We ran optB88-vdW//rev-vdW-DF2 on an adlayer of cod molecules on the (100) surface of iridium (1.19 nm² cell, cod: 1,5-cyclooctadiene) (remark: not checked against measurements; lies above a mixture of thinner and denser layers in rev-vdW-DF2) and found that its ΔE_ads per adsorbate (mean, 2.5 nm^-2, negative = exothermic) is -2.17 eV.